DFT results

aqueous [Ti(C6H11NO4)(OH)2] complex, octahedral, singlet, ligand bound by 1 alcohol O, 1 alcohol OH, 1 amine N and 1 carboxyl O, protonated at coordinated alcohol O; ligand, in any protonation state: bicinate / B3LYP-D4/C-PCM with 12 explicit outer waters / number of hydrogen bonds accepted from outer-sphere water molecules: 6
gas-phase ion-pair formation e⁻ + P(iPr)Cl2 → PCl2⁻ + iPr⁺ + e⁻ / ωB97M-V//ωB97X-D3(BJ) (remark: not checked against measurements) / thermodynamic energy threshold E_thr at 0 K: 8.45 eV
dissociation of adsorbed HF into F* and H* on Ir(211) at a F precoverage of 14.6 nm⁻², 1.09 nm² surface supercell / RPBE//rev-vdW-DF2 (remark: not checked against measurements; an adsorbed state may be short-lived; the layer rearranges into a higher form than its reference, and a lower one may exist; the layer has a lower arrangement that the search missed) / ΔE_r (each adsorbed species calculated separately): 1.66 eV
B–Cs pair (neutral atoms, isolated), lowest-energy state found, with respect to the isolated atoms / scalar-relativistic Hartree-Fock (remark: not checked against measurements; the basis may hold a barely bound electron too tightly) / E_int at R = 0.15 Å: 9044.5 eV / E_int at R = 0.45 Å: 827.6 eV
fluorinated monoclinic HfO2(-111) surface with 18.3 F atoms per nm², one impact of a neutral 25 eV H atom, incident along the normal, on a line that passes 1.14 Å from F 1.0 Å above the top and 1.30 Å from Hf 0.5 Å below the top, slab at 0 K, at the moment of the greatest force on the projectile / r2SCAN molecular dynamics (remark: the slab is thin for this impact; one trajectory, not a mean) / depth of the projectile relative to the highest host atom (positive below, negative above): 4.99 Å
gas-phase reaction Hf(NMe2)3(NEt2) → HfH(NMe2)3 + EtN=CHMe / CCSD(T)//PBE0-D3(BJ) (remark: not checked against measurements; the saddle lies below the separated products) / one-step enthalpy of the transition state relative to the reactants at 298 K: 159.8 kJ/mol
bond scission in a free GaH(PH3) molecule to form GaH and PH3 / ωB97M-V//ωB97X-D3(BJ) (remark: not checked against measurements) / bond dissociation energy at 0 K: 0.18 eV
B-Nb2O5 [C2/c, #15], Ru incorporated on the Nb sublattice / r2SCAN with HSE06 band edges (remark: a further charge may be stable) / maximum stable charge state, q_max: 3 e / q_min (lowest stable charge state): -3 e